Calculated properties

We ran ωB97M-V/C-PCM//B3LYP-D4 on the aqueous cleavage of the Si-N bond of Si(OH)3-NHSiH3 (a cluster model of silicon nitride) by water (6 further explicit waters, in pure water, associative path) (remark: this method missed its lab check; ωB97M-V's Si-N barriers are far below those from measured etch rates) and found that its Gibbs energy barrier at 25 °C (largest rise from the reactants or any minimum reached first) is 78.4 kJ/mol and its log10 of the Eyring rate per bond in s⁻¹ (25 °C, in pure water) is -0.9.
When the gas-phase protolysis Al(CH3O)(CH3)2 + CH3OH → Al(CH3O)2(CH3) + CH4 is calculated with transition-state theory with Eckart tunneling on CCSD(T)//ωB97X-D3(BJ) (remark: the same calculation in ωB97M-V missed its lab check on rates; overstated, as the saddle lies below the reactants), the log10 of the rate constant in cm³ molecule⁻¹ s⁻¹ (100 °C, high-pressure limit) is -13.3, the log10 of the rate constant in cm³ molecule⁻¹ s⁻¹ (200 °C, high-pressure limit) is -13.6, the log10 of the rate constant in cm³ molecule⁻¹ s⁻¹ (300 °C, high-pressure limit) is -13.7 and the log10 of the rate constant in cm³ molecule⁻¹ s⁻¹ (400 °C, high-pressure limit) is -13.8.
We ran DFT-r2SCAN on the Σ99 (771)[1-10] symmetric tilt grain boundary in fcc Cu (boundary-normal tension at 0 K under lateral constraint, 66-site bicrystal cell (narrowest 2.5 Å across), GB-to-GB distance 12 Å) (remark: not checked against measurements; a lower structure of the boundary exists; the boundary gave way in part first, so it may depend much on the loading steps; too small to tell from the scatter between runs) and found that its change in the ideal tensile strength from the perfect crystal's (that being pulled the same way in its smallest cell) is -2.9 %.
When Cr on the Ti site (Cr_Ti) in anatase TiO₂ (net charge +2, S = 1 spin state, roughly Cs-symmetric) is calculated with DFT-HSE06 (remark: a lower, rearranged state exists; the ground state is unsure), the net spin on all the Cr atoms is 1.09 electrons, the net spin on all the O atoms is 0.92 electrons and the net spin on all the Ti atoms is -0.01 electrons.
We ran r2SCAN ΔSCF on r2SCAN+rVV10 geometries on an O atom (in C7H5CoO2; bonded to C, and to 2 Hf of the surface) of reacted CoCp(CO)2 (turned into C7H7CoNO2 (with NH2 from the slab, on Hf)) on aminated (001) surface of monoclinic HfO₂ with 3.8 bridging NH₂ and 3.8 bridging OH groups per nm² (0.95 nm⁻² coverage) (remark: not checked against measurements; the surface is metastable, as it has a lower form; other products may be lower) and found that its initial-state part of the O 1s shift (relative to O bonded to C in gaseous CoCp(CO)2) is -1.38 eV.
We ran r2SCAN-D4//rev-vdW-DF2 on solid FeNi2(acac)3(hfac)4 (molecular crystal, space group P21, 2 formula units per primitive cell, an ordered model of a disordered crystal) (remark: the same calculation in rev-vdW-DF2 missed its lab check on differences between like compounds) and found that its static sublimation energy (no vibrations) is 182.5 kJ/mol, its sublimation enthalpy at 298 K (estimated as the static energy minus 2RT) is 177.5 kJ/mol and its D4 dispersion part of the static sublimation energy is 121.7 kJ/mol.
When Bi on the Mg site (Bi_Mg) in magnesium zinc selenide (MgZn₇Se₈) (F4̄3m, no. 216) (atomically ordered alloy, growth limit most favourable to defect formation, bismuth and magnesium chemical potentials of 0 and -2.23 eV, respectively, measured from the elements) is calculated with r2SCAN with HSE06 band edges + a polaron self-interaction correction (remark: not checked against measurements), the formation energy with Fermi level at valence band top (charge 0) is 2.04 eV.
When Tc on Al's site in alpha-Al2O3 (R-3c) (net spin 2 μB at charge +2 and 3 μB at charge +1) is calculated with DFT-r2SCAN (remark: such energies were too low in their lab check), the vertical emission energy if radiative (electron capture at charge +2) is 5.59 eV and the vertical photoionization energy (hole release from charge +2) is 1.56 eV.
We ran DFT-r2SCAN on an O atom (bonded to 1 In, 1 Ga and 2 Zn; 3.59 Å from the defect) at an O vacancy (charge 0; the missing O was bonded to 2 Ga and 2 Zn; nearest metals Zn at 1.5 Å, Ga at 1.5 Å, Zn at 2.3 Å, Ga at 2.3 Å and Ga at 3.5 Å) in amorphous In-Ga-Zn oxide (In:Ga:Zn = 1:3:2) (remark: not checked against measurements; a learned potential made the glass; with the core hole its sign may differ) and found that its initial-state O 1s binding-energy shift (relative to its element's mean in the defect-free film) is -0.17 eV and its initial-state O 1s binding-energy shift (relative to the same atom without the defect) is 0.18 eV.
We ran r2SCAN+rVV10 on one He atom in WO₃ with an amorphous structure (remark: not checked against measurements; a learned potential made the glass; its cells are open ones, with large voids; in some cells counted from a lower form of the glass) and found that its solution energy at the lowest site (from the free gas, negative if bound, median over 3 cells) is -0.02 eV and its solution energy at the lowest site with zero-point energy (from the free gas, negative if bound, median over 3 cells) is -0.01 eV.
When N on the O site (N_O) in bixbyite In₂O₃ (charge +2, spin 1/2, about C1 symmetry, nucleus: O with 1 N at 1.39 Å and 2 In at 2.21 to 2.48 Å, 1.39 Å from the atom with the most spin) is calculated with r2SCAN on HSE06 geometries (remark: in a test radical the isotropic part was over 25% off the all-electron value), the isotropic ¹⁷O hyperfine coupling a is -41.6 MHz and the axial ¹⁷O hyperfine coupling b (A∥ = a + 2b) is -44.5 MHz.
When brittle cleavage along a (100) sheet of Ta solutes occupying Ti lattice sites in titanium nitride (TiN) (Fm3̄m, no. 225) (2.79 Ta/nm² (1 per 4 in-plane primitive cells), charge-neutral cell, cleaved between planes 2.12 Å apart, Ti and N in the outermost layer of both faces) is calculated with DFT-r2SCAN (remark: not checked against measurements), the change in the rigid work of separation per Ta atom (from the pure crystal's) is -0.08 eV, the peak traction (in rigid separation) is 32.3 GPa and the relative change in the peak traction (from the pure crystal's) is 0.9 %.